Simulation summary

* orthorhombic potassium hypomanganate (K3MnO4) in Pmn21: DFT-PBE mass per unit volume 2.38 g/cm3, E_hull (compound itself excluded from the hull) -13 meV per atom, cohesive energy per atom 4.08 eV atom⁻¹; vs experiment: K3MnO4 (phase not stated): density = 2.78 g/cm³
* cubic titanium vanadium silicide (Ti2VSi) in Fm-3m: DFT-PBE mass per unit volume 4.95 g/cm3, E_hull (compound itself excluded from the hull) 152 meV per atom, cohesive energy per atom 5.49 eV atom⁻¹, D(EF) 1.00 per eV per atom